Task: estimate the rev-vdW-DF2 result for Ir(cod)Cp adsorbed on Ir(211) precovered with 7.7 CO per nm² (1.82 nm² cell, cod: 1,5-cyclooctadiene) (remark: this method missed its lab check on clean surfaces).
Answer: formation energy (against Ir(cod)Cp(g)) -1.68 eV

Task: estimate the r²SCAN+rVV10//rev-vdW-DF2 result for Al(CH3)2 on Al-terminated D0₂₃-ZrAl3(110) (remark: the same calculation in rev-vdW-DF2 missed its lab check; some starts fell apart, so it may be short-lived).
Answer: formation energy (against Al(s), CH4(g) and H2(g)) 0.56 eV

Q: What does r²SCAN+rVV10//rev-vdW-DF2 give for OH on CH2CHCHCH2-precovered Mo(110) (1.8 CH2CHCHCH2/nm²) (A = 1.12 nm²) (remark: the same calculation in rev-vdW-DF2 missed its lab check on clean surfaces; the layer has a lower arrangement that the search missed)?
A: The formation energy (against H2O(g) and H2(g)) is -1.49 eV and the change in adsorption energy from the clean surface (positive if weaker) is 0.07 eV.

Q: What does RPBE//rev-vdW-DF2 give for CH2OH on CH2CHCHCH2-precovered Ru(0001) (2.0 CH2CHCHCH2/nm²) (A = 1.02 nm²) (remark: the same calculation in rev-vdW-DF2 missed its lab check on clean surfaces)?
A: The formation energy (against CH4(g), H2O(g) and H2(g)) is 1.93 eV and the change in adsorption energy from the clean surface (positive if weaker) is 0.22 eV.

Q: What does optB88-vdW//rev-vdW-DF2 give for Ru(CO) adsorbed on Ru/Si-terminated CsCl-type RuSi(110) precovered with 8.2 SiCl per nm² (A = 0.97 nm²) (remark: the same calculation in rev-vdW-DF2 missed its lab check on clean surfaces; the layer rearranges into a higher form than its reference, and a lower one may exist; the layer has a lower arrangement that the search missed; the search may have missed a lower arrangement of the layer; the layer is metastable)?
A: The formation energy (against Ru(s), CH4(g), H2O(g) and H2(g)) is -0.68 eV and the change in adsorption energy from the clean surface (positive if weaker) is -3.10 eV.

Task: estimate the HSE06+D3(BJ) result for V_O near the a-Al2O3/1L-WSe2 interface (interface 1, 1.7 Å into a-Al2O3, site CN = 3 (Al), εF at VBM of ML-WSe2, μ set by the O2 molecule) (remark: one site in one model; not checked against measurements).
Answer: formation energy (charge +1) 5.49 eV and formation energy (charge 0) 5.41 eV

Task: estimate the RPBE//rev-vdW-DF2 result for Hf(NH3)F2/HfN(100) with mixed Hf/N termination (remark: the same calculation in rev-vdW-DF2 missed its lab check; some starts fell apart, so it may be short-lived).
Answer: formation energy (against Hf(s), HF(g), NH3(g) and H2(g)) -4.25 eV

Q: What does optB88-vdW//rev-vdW-DF2 give for cyclo[CCH2CH2CHCHCH2CH2CH] adsorbed on Rh (211) pre-dosed with 15.0 O per nm² (A = 1.07 nm²) (remark: the same calculation in rev-vdW-DF2 missed its lab check on clean surfaces; the surface itself rearranges; the search may have missed a lower arrangement of the layer)?
A: The formation energy (against CH4(g) and H2(g)) is 7.44 eV and the change in adsorption energy from the clean surface (positive if weaker) is 1.54 eV.